Computed values

Ga2Al4PAs5 in P3m1, No. 156 was studied in MACE-MPA-0 (machine-learned potential), where its lowest zone-center optical phonon frequency (negative if imaginary) equals 39.89 1/cm. Within MACE-MPA-0 (machine-learned potential), Sn2GeSiO8 in P2/m, No. 10 is found to have a lowest zone-center optical phonon frequency (negative if imaginary) of 125.9 1/cm. Within PBE+D3(BJ), ZrSnS4 (zirconium tin sulfide) in P2/m, No. 10 (uniaxial strain ∥ [001]: +1%) is found to have a lowest zone-center optical phonon frequency (negative if imaginary) of 40.15 1/cm. Within revPBE, Cs4NBr in P-43m, No. 215 is found to have a lowest zone-center optical phonon frequency (negative if imaginary) of 11.91 1/cm. Within optB88-vdW, IrSi2 in Fm-3m (-2.4% uniaxial strain along [001]) is found to have a lowest zone-center optical phonon frequency (negative if imaginary) of 241.2 1/cm. SiCO4 in P2 (+1.5% biaxial strain in the (001) plane) was studied in SevenNet-0 (machine-learned potential), where its lowest zone-center optical phonon frequency (negative if imaginary) equals 86.89 1/cm. AlN (aluminum nitride) was studied in GGA-PBEsol, where its lowest zone-center optical phonon frequency (negative if imaginary) equals 235.0 1/cm and its average electronic part of the relative permittivity equals 4.573. Experiment gives it an electronic permittivity of 4.6. NaLaZr2O6 (sodium lanthanum zirconium oxide) in P4/mmm, No. 123 was studied in SevenNet-0 (machine-learned potential), where its lowest zone-center optical phonon frequency (negative if imaginary) equals -89.82 1/cm. Within LDA, Zn4SeTe3 in P4mm, No. 99 is found to have a lowest zone-center optical phonon frequency (negative if imaginary) of 26.95 1/cm. hexagonal close-packed Mg (+2.25% strain along the [11-20] axis, no transverse cell relaxation) was studied in LDA, where its lowest zone-center optical phonon frequency (negative if imaginary) equals 130.8 1/cm. CsCl (cesium chloride) in P6_3/mmc, No. 194 was studied in GGA-PBEsol, where its lowest zone-center optical phonon frequency (negative if imaginary) equals 30.12 1/cm, its average electronic part of the relative permittivity equals 2.161, its directionally averaged long-wavelength refractive index equals 1.470 and its refractive index difference ne − no equals 0.047. Experimentally, CsCl (CsCl type, Pm-3m) has an electronic permittivity of 2.6 (infrared reflectivity oscillator fit). Experimentally, CsCl (Pm-3m) has a refractive index of 1.644 (at 538 nm). MgZnO2 (magnesium zinc oxide) in P3m1, No. 156 ((0001) in-plane biaxial strain of +1%) was studied in rigid-ion Morse (force field), where its lowest zone-center optical phonon frequency (negative if imaginary) equals 144.5 1/cm. In2PAs in P-4m2, No. 115 was studied in RPBE, where its lowest zone-center optical phonon frequency (negative if imaginary) equals 59.42 1/cm. HgCdSTe in P3m1, No. 156 (+1.5% strain along the [11-20] axis, no transverse cell relaxation) was studied in GGA-PBEsol, where its lowest zone-center optical phonon frequency (negative if imaginary) equals 25.89 1/cm. Fe4Co3 intermetallic in R-3m, No. 166 was studied in MACE-MPA-0 (machine-learned potential), where its lowest zone-center optical phonon frequency (negative if imaginary) equals 37.79 1/cm. Mg2Cd2Se3Te in P3m1 (+3.6% biaxial strain in the (0001) plane) was studied in r²SCAN, where its lowest zone-center optical phonon frequency (negative if imaginary) equals 31.72 1/cm. Within GFN1-xTB (tight binding), GeSi7 in Pmm2, No. 25 (at 2 GPa) is found to have a lowest zone-center optical phonon frequency (negative if imaginary) of 88.82 1/cm. NiBr2 (nickel bromide) in P-3m1, No. 164 was studied in rev-vdW-DF2, where its lowest zone-center optical phonon frequency (negative if imaginary) equals 104.5 1/cm. RuNbN2 (ruthenium niobium nitride) in P4/mmm, No. 123 (at 9 GPa) was studied in PET-MAD-S 1.6 (machine-learned potential), where its lowest zone-center optical phonon frequency (negative if imaginary) equals -225.7 1/cm. Within GGA-PBE, chalcopyrite CuAlTe2 (uniaxial strain ∥ [110]: +1.2%) is found to have a lowest zone-center optical phonon frequency (negative if imaginary) of 57.28 1/cm. LuYGa2O6 (lutetium yttrium gallium oxide) in Imm2, No. 44 was studied in MACE-MPA-0 (machine-learned potential), where its lowest zone-center optical phonon frequency (negative if imaginary) equals -88.75 1/cm. Within LDA, MgCdNF in P3m1, No. 156 (at 3 GPa) (remark: doubtful) is found to have a lowest zone-center optical phonon frequency (negative if imaginary) of 69.39 1/cm. Within GGA-PBEsol, Ge3SnO8 in C2/m, No. 12 is found to have a lowest zone-center optical phonon frequency (negative if imaginary) of 134.1 1/cm. Within Stillinger-Weber (force field), CdHgSeTe in P3m1, No. 156 is found to have a lowest zone-center optical phonon frequency (negative if imaginary) of 50.71 1/cm.